Calculated properties

crystal	space group	system	theory	work function φ [eV]
Heusler LuNi2Sn	Fm-3m	(111) surface, ending in Ni over Sn	DFT-r2SCAN	4.5
Mn2Fe3Ga3	Pmmm	(010) face, outermost layer Mn2FeGa, subsurface Fe2Ga2	DFT-r2SCAN	4.3
Ti4ZnN2	Cmcm	(010) face, outermost layer a half-occupied layer of Ti, subsurface Ti	DFT-r2SCAN	3.0
Sc3O	P63/mcm	(11-21) face, outermost layer O, subsurface Sc	DFT-r2SCAN	3.4
ThCr2B6	Immm	(011) face, outermost layer CrB, subsurface B	DFT-r2SCAN	4.4
Ir3Sn7	Im-3m	(211) surface, ending in 2 Sn over Ir3Sn3	DFT-r2SCAN	4.4
NiPtIrO6	P-31c	(0001) face, outermost layer 3 O, subsurface PtIr	DFT-r2SCAN	7.9
CoNi7Si8	P-1	(001) face, outermost layer Ni4Si4, subsurface CoNi3Si4	DFT-r2SCAN	4.8
CeCo2Ge2	I4/mmm	(001) face, outermost layer a half-occupied layer of Ce, subsurface Ge	DFT-r2SCAN	2.5
Co2Ga2Sn	P-3m1	(10-10) face, outermost layer a half-occupied layer of Sn, subsurface CoGa	DFT-r2SCAN	4.4
Ba6IrO2	C2/c	(110) surface, ending in Ba over Ir	r2SCAN+rVV10	2.4
BaMg2Sn2	P4/nmm	(001) face, outermost layer a half-occupied layer of Ba, subsurface Sn, 2 Mg, Sn and Ba	DFT-r2SCAN	2.9
cubic dizirconium carbide	-	(111) face, outermost layer a half-occupied layer of C, subsurface 4 Zr	DFT-r2SCAN	4.5
Sc4Pd3Cu	P4/mmm	(001) face, outermost layer Pd, subsurface Sc and Cu	DFT-r2SCAN	4.3
Ag2BiS3	P-1	(212) face, outermost layer Ag2BiS2 (out of Ag2BiS3), subsurface Ag2BiS3	DFT-r2SCAN	5.2
Ta10W	C2/m	(51-1) surface, ending in Ta10W over Ta10W	DFT-r2SCAN	4.8